Compound; Symmetry; System; experiment; Functional; Remark; Result
diplatinum silicide; I4/mmm; uniaxial strain ∥ [001]: +2%, transverse dimensions constant; -; AM05; -; "near-Fermi-level density of states (DOS, window half-width ≈ 0.2 eV) 0.244 states/eV per atom; average vF 10.84 10⁵ m/s; strain energy per atom 5.387 meV atom⁻¹; uniaxial tensile stress (negative in compression) 5.630 GPa"
PbSiSn3; R3m; -; -; SCAN+rVV10; -; near-Fermi-level density of states (DOS, window half-width ≈ 0.2 eV) 0.130 states/eV per atom
MgSc3Co2; P4/mmm; -; -; PBEsol+DMFT; -; "largest screened d-shell local moment in the paramagnetic phase 0.304 Bohr magnetons; maximum short-time (τ = 0) d-shell moment 1.426 Bohr magnetons; ratio of the quasiparticle effective mass to the band mass 1.399"
double perovskite strontium aluminum tantalate; Fm-3m; -; -; SevenNet-l3i5 (machine-learned potential); -; atomic volume 12.2 Å³/atom
Ag2Pt; Cmcm; -; -; r2SCAN meta-GGA; -; electrical resistivity at 300 K 3.4 μΩ-cm
indium monochloride; Cmcm; -; -; r2SCAN meta-GGA; without LO-TO splitting; highest optical phonon frequency at Γ 134 cm^-1
BCa2Co2Si; Immm; (100) biaxial strain, ε = -3%; -; r2SCAN meta-GGA; doubtful; strain energy per atom 15.53 meV atom⁻¹
HgS3Zn2; Cm; -; -; RS-DDH; -; calculated band-gap energy 1.83 eV
HfO4Sn; I41/amd; -; -; HSE06 hybrid DFT; -; "lattice parameter a 6.765 Å; unit cell dimension c 6.800 Å; ρ 7.710 g/cm³; average nearest-neighbor distance 1.955 Å"
GaIn3N4; Pm; -; -; PET-MAD-S 1.6+D3(BJ) (machine-learned potential); without LO-TO splitting; highest optical phonon frequency at Γ 631 cm^-1
ClI2Lu; P21/m; -; -; r2SCAN+rVV10; -; electron effective mass m* 0.84 m₀
Al4O4I3Br; Cm; -; -; HSE06+D3(BJ); without LO-TO splitting; highest optical phonon frequency at Γ 714 cm^-1
Bi2PbZn; I-42d; -; -; GGA-PBEsol; -; lowest zone-centre optic mode frequency (negative when imaginary) 18.64 cm^-1
MgZnSe2; R-3m; -2.4% biaxial strain in the (10-10) plane; -; ωB97X; -; calculated minimum direct band gap 5.822 eV
Ba2O6RuZn; Fm-3m; -; -; MACE-MPA-0 (machine-learned potential); not the ground state; bulk modulus B0 118 GPa
ClFK; I4/mmm; -; -; PBEsol+D3(BJ); -; calculated minimum direct band gap 2.738 eV
NbRb3SeTe3; R3m; -; -; GGA-PBEsol; -; lowest zone-centre optic mode frequency (negative when imaginary) 36.38 cm^-1
Co2FeMnNi8; Fmm2; -; -; r2SCAN meta-GGA; -; average distance from Mn to its 12 nearest neighbors 2.511 Å
Ca2V2O7; P-1; -; -; r2SCAN+D3(BJ)-ATM; -; "⟨ε∞⟩ 3.776; direction-averaged n(0) 1.943"
Ag2MgSc; Fm-3m; -; -; HSEsol; -; calculated band-gap energy 0.00 eV
La2MgY; P4mm; -; -; HSE06 hybrid DFT; -; calculated band-gap energy 0.00 eV
manganese distannide; I4/mcm; -; -; r2SCAN meta-GGA; -; calculated band-gap energy 0.00 eV
WO3; P21/c; -; WO3 (γ, monoclinic I): band gap = 2.6 eV (298 K); HSE06 hybrid DFT; doubtful; calculated band-gap energy 3.00 eV
Ti4Ir; I4/m; -; -; r2SCAN meta-GGA; -; "ρ 7.966 g/cm³; average nearest-neighbor distance 2.664 Å; lattice parameter a 7.198 Å; unit cell dimension c 3.087 Å; ⟨d⟩ from the Ir site to its 8 NNs 2.664 Å"
Br2I3InK4; C2/m; uniaxially strained by +3% along [010]; -; GGA-PBEsol; without LO-TO splitting; highest optical phonon frequency at Γ 126 cm^-1
La4O4STe; Cmmm; (100) plane strained biaxially by +1.6%, remaining dimensions unchanged; -; GGA-PBEsol; without LO-TO splitting; highest optical phonon frequency at Γ 520 cm^-1
Au2Ba4OS7Sr; Cm; -; -; PET-MAD-S 1.6 (machine-learned potential); -; atomic volume 26.4 Å³/atom
MoSSe; Cm; -; -; CHGNet 0.3.0+D3(BJ) (machine-learned potential); -; lowest zone-centre optic mode frequency (negative when imaginary) 113.5 cm^-1
CaMg; Pm-3m; on the lattice of CaZn; -; HSE06 hybrid DFT; -; calculated band-gap energy 0.00 eV
calcium metagermanate; Cmcm; -; -; r2SCAN meta-GGA; -; "lowest zone-centre optic mode frequency (negative when imaginary) 134.3 cm^-1; direction-averaged lattice contribution to the thermal conductivity at 300 K 17.12 W/m-K; isotropic average of the lattice thermal conductivity tensor at 300 K in the absence of isotopic disorder 17.52 W/m-K"
MoTa2; C2/m; -; -; DFT-LDA; -; atomic volume 16.3 Å³/atom
CHf2InZr; P4/mmm; -; -; DFT-LDA; -; formation energy -0.57 eV per atom